DFT results

Task: estimate the r2SCAN result for orthorhombic LiLaSnP2 [No. 62].
Answer: density 4.43 g/cm³, energy above competing phases 23 meV/atom and cohesive energy 4.06 eV/atom